rutile SnO2, Co_Sn defect, charge +1, spin 1, about C2v symmetry, nucleus: Sn with 6 O at 2.06 to 2.09 Å, 3.15 Å from the atom with the most spin, mean of 2 alike | HSE06 (remark: the ground state is unsure; the isotropic part lacks core polarization) | a_iso(¹¹⁹Sn): 19.0 MHz | ¹¹⁹Sn dipolar hyperfine coupling T (A∥ = a_iso + 2T): -0.40 MHz